DFT results

1. NaYS2 (R-3m, rhombohedral), neutral yttrium monovacancy (VY), 28-atom cell: DFT (r2SCAN) total spin magnetic moment of the cell 3.001 Bohr magnetons, maximum local spin moment 0.268 Bohr magnetons
2. Hf3Zr3N4O6 (Cm, monoclinic): MACE-MPA-0 (machine-learned potential) enthalpy of formation -2.79 eV atom⁻¹